Simulation summary

TaMoS4 in P1, neutral Ta vacancy, 36-atom cell | PBEsol+DMFT | largest lasting magnetic moment of any d shell in the paramagnetic regime 0.173 μB | largest instantaneous d-electron local moment 1.747 μB
As1 Bi1 Cu6 S8 in F4̄3m, #216 | optPBE-vdW | heat of formation -0.29 eV/atom
Ga2 In1 Sn1 in P4/nmm, #129, (1 0 1) face, film 4.1 angstroms in thickness | DFT-PBEsol | average nearest-neighbor distance ⟨dNN⟩ 2.853 angstrom | vertical distance between the film's topmost and bottommost nuclei 3.723 angstrom | minimum interatomic distance 2.731 angstrom
ThCrS3 in Pnma, (100) surface, 7.1 Å film | DFT-HSE06 (remark: not the ground state) | largest local spin magnetic moment μ_spin 3.395 μB
Pd4 Si1, (101)-oriented slab, ≈9 Å thick, Pd → Ag substitution at the outermost Pd sites | DFT-r2SCAN | work function Φ 4.40 eV
Zr3Ru4Ga in P4/mmm, neutral Ga vacancy, 32-atom cell | DFT-PBEsol | density of electronic states g(E) within roughly 0.4 eV on either side of the Fermi level 0.469 states/eV per atom
SrMg2Au in Cmcm, K substituting for Sr, 1 in 8 | DFT-PBEsol | density of electronic states g(E) within roughly 0.4 eV on either side of the Fermi level 0.535 states/eV per atom
Ag1 Cu3 in P4/nmm, #129 | DFT-r2SCAN | volume per atom 13.0 Å³/atom
O1 P1 Rh1 Y1 in P4/nmm, #129, (1 0 0) face, film 7.8 angstroms in thickness | r2SCAN+rVV10 | calculated energy band gap 0.00 eV
Ag3 Au1 Y2 in P4mm, #99, Ca(Y) (next to 6 Ag and 4 Au), 1 in every 8 substituted | HISS | density of electronic states g(E) within roughly 0.4 eV on either side of the Fermi level 0.297 states/eV per atom
NbC₂ (niobium dicarbide) in P6₃/mmc, #194 | MS-B86bl | volume per atom 9.2 Å³/atom
I4 Ra1 in P1̄, #2, (1 0 0) face, film 17.4 angstroms in thickness | DFT-r2SCAN | E_vac − E_VBM 5.86 eV
Ca4 Ga3 Mg1 in P4/mmm, #123, Hg(Ga) (site 1 of 3), 1 in every 12 substituted | HISS | density of electronic states g(E) within roughly 0.4 eV on either side of the Fermi level 0.358 states/eV per atom
Si1 Ti2 in P6₃/mmc, #194, (101̄0) face, film 11.4 angstroms in thickness | DFT-PBEsol | work function Φ 4.14 eV
Co4 Fe1 Ni4 in I4/mmm, #139, (0 0 1) face, film 5.2 angstroms in thickness | r2SCAN+rVV10 | calculated energy band gap 0.00 eV
hexagonal Sb₂Te in P3̄m1, #164, S(Te) (3-fold site), 1 in every 12 substituted | r2SCAN+D3(BJ) | energy of substitution -0.12 eV
As1 Cu3 K1 P1 Rb2 in R3m, #160 | DFT-HSE06 | heat of formation -0.37 eV/atom
Ba1 Ge2 Sn2 in I4/mmm, #139, neutral V(Ba), 25-atom supercell, referenced to the pure elements | DFT-PBEsol | energy of formation 2.78 eV
Mn1 N1 Si1 Y1 in P4/nmm, #129, (1 0 0) face, film 3.6 angstroms in thickness | DFT-HSE06 | net spin moment 0.89 μB per atom
CaHfO₃ (calcium hafnate) in R3̄, #148, (0001) face, film 10.1 angstroms in thickness | DFT-r2SCAN | electron affinity χ 0.42 eV
Al2 In1 N4 Y1 in P3m1, #156, neutral Inᵢ, biaxially strained by +3% in the (0001) plane (ordered-cell indices), supercell of 32 atoms | r2SCANh (remark: doubtful) | total magnetization of the cell 0.500 μB | largest local spin magnetic moment μ_spin 0.090 μB
Ta3B2 in P4/mbm, Ir substituting for Ta (6-fold site), 1 in 18 | DFT (LDA) (remark: doubtful: it includes the strain energy of another functional's geometry) | energy of substitution 1.76 eV
monoclinic ZrO2 in P21/c, W substituting for Zr, 1 in 8 | optB88-vdW | total magnetization of the cell 2 μB
Ag2 Au1 Pt1 in Pmm2, #25 | EAM (force field) | incompressibility 132 GPa
NbMnIrAl in F-43m, (110) surface, 6.4 Å film | PET-OMat-S (machine-learned potential) | specific surface energy 2.12 J m-2
Cd2 Hg1 Se2 Te1 in Cm, #8, neutral Hg(Cd) (next to 2 Se and 2 Te), cell size N_atoms = 36 | DFT-HSE06 | average nearest-neighbor outward relaxation at the defect site 0.009 angstrom | maximum atomic displacement in the host lattice 0.026 angstrom
Ba4 Br5 Sb1 in C2/m, #12, (1 1 0) face, film 4.7 angstroms in thickness | DFT-HSE06 | calculated smallest valence-to-conduction band gap at the same k-point 1.558 eV
Ba8Te4PS15 in Cm | DFT-PBEsol (remark: doubtful) | calculated largest energy gap near the Fermi level 0.584 eV
Cd1 F1 H1 O1 in Pmn2₁, #31 | r2SCAN+rVV10 | volume per atom 11.3 Å³/atom
Cs2 Ga1 Li3 O4 in Ibam, #72, Se(O), 1 in every 16 substituted | DFT-HSE06 | calculated largest energy gap near the Fermi level 4.629 eV | calculated E_gap (HOMO-LUMO) 4.629 eV
Mg2 O3 Zn1 in P4₂/mmc, #131 | DFT-HSE06 | calculated largest energy gap near the Fermi level 3.726 eV | calculated E_gap (HOMO-LUMO) 3.726 eV
Sb3AsS6, neutral S vacancy (site 5 of 6) in a sheet, 40-atom cell | DFT-PBEsol (remark: doubtful) | electron affinity χ 4.51 eV